{"compound": "Ti5Te4 (titanium telluride)", "space_group": "I4/m, No. 87", "system": "ε_[110] = -1%, uniaxial", "method": "GAM", "remark": "doubtful: the average over energy may be far from the value at the Fermi level itself, and can even change the other way", "density of states within about 0.2 eV of the Fermi level [states/eV per atom]": 0.797}
{"compound": "Ti5Mg2", "space_group": "C2/m", "method": "WC", "density of states within about 0.2 eV of the Fermi level [states/eV per atom]": 1.346}
{"compound": "tin ditelluride", "space_group": "R-3m, No. 166", "system": "under 2 GPa pressure", "method": "r2SCAN+D3(BJ)", "density of states within about 0.2 eV of the Fermi level [states/eV per atom]": 0.354}
{"compound": "Sc3FeGa3Ge2 (scandium iron gallium germanide)", "space_group": "P-62m, No. 189", "system": "+2% biaxial strain parallel to (10-10)", "method": "LAK", "density of states within about 0.2 eV of the Fermi level [states/eV per atom]": 0.246}
{"compound": "A15 V3Pd", "space_group": "Pm-3n", "system": "+1.12% shear strain between [001] and [110]", "method": "HSE06", "density of states within about 0.2 eV of the Fermi level [states/eV per atom]": 1.129, "energy relative to the unstrained cell [meV/atom]": 0.411, "shear stress [GPa]": 0.878}
{"compound": "intermetallic CoW", "space_group": "Pm-3m, No. 221", "system": "in the unit cell of CoFe", "method": "r2SCAN", "density of states within about 0.2 eV of the Fermi level [states/eV per atom]": 0.693, "mean Fermi velocity [10⁵ m/s]": 5.584, "spin polarisation near the Fermi level [%]": 13.91, "largest spin moment on one atom [μB]": 1.643}
{"compound": "Mn2SeTe", "space_group": "Pmmn, No. 59", "system": "(001) plane strained biaxially by +3%, remaining dimensions unchanged", "method": "r2SCAN", "remark": "not the ground state", "density of states within about 0.2 eV of the Fermi level [states/eV per atom]": 0.091, "spin polarisation near the Fermi level [%]": 92.61, "largest spin moment on one atom [μB]": 4.533, "energy relative to the unstrained cell [meV/atom]": 16.79, "mean in-plane stress, positive in tension [GPa]": 3.835}
{"compound": "HfPtTe4 (hafnium platinum telluride)", "space_group": "P2/m, No. 10", "method": "vdW-DF2", "density of states within about 0.2 eV of the Fermi level [states/eV per atom]": 0.326}
{"compound": "Pd3IrGe4 (palladium iridium germanide)", "space_group": "C2/m, No. 12", "system": "in the unit cell of Co3IrGe4", "method": "HSE12s", "density of states within about 0.2 eV of the Fermi level [states/eV per atom]": 0.248}
{"compound": "intermetallic Cu3CoPtNi", "space_group": "P4mm, No. 99", "method": "r2SCAN", "density of states within about 0.2 eV of the Fermi level [states/eV per atom]": 0.705, "spin polarisation near the Fermi level [%]": -43.75, "largest spin moment on one atom [μB]": 1.943}
{"compound": "Zr8OsRu", "space_group": "P-1", "system": "-1.6% uniaxial strain along [001]", "method": "HSE06", "density of states within about 0.2 eV of the Fermi level [states/eV per atom]": 0.812, "energy relative to the unstrained cell [meV/atom]": 3.225, "uniaxial stress, positive in tension [GPa]": -3.321}
{"compound": "CSiTiV", "space_group": "P-3m1, No. 164", "system": "ε_[0001] = -0.8%, uniaxial", "method": "r2SCAN", "density of states within about 0.2 eV of the Fermi level [states/eV per atom]": 0.424, "energy relative to the unstrained cell [meV/atom]": 0.600, "uniaxial stress, positive in tension [GPa]": -2.345}
{"compound": "S5TaTeZr2", "space_group": "Cm, No. 8", "system": "+1% biaxial strain parallel to (001)", "method": "r2SCAN+D3(BJ)", "density of states within about 0.2 eV of the Fermi level [states/eV per atom]": 0.385, "energy relative to the unstrained cell [meV/atom]": 2.095, "mean in-plane stress, positive in tension [GPa]": 1.438}
{"compound": "intermetallic La4CoBi2", "space_group": "Cmmm, No. 65", "method": "LDA", "density of states within about 0.2 eV of the Fermi level [states/eV per atom]": 0.801}
{"compound": "Fe2Co3Pd4", "space_group": "C2/m", "method": "r2SCAN", "density of states within about 0.2 eV of the Fermi level [states/eV per atom]": 0.528, "spin polarisation near the Fermi level [%]": -60.72, "largest spin moment on one atom [μB]": 3.308}
{"compound": "α-titanium", "method": "SCAN", "density of states within about 0.2 eV of the Fermi level [states/eV per atom]": 0.957, "mean Fermi velocity [10⁵ m/s]": 3.081}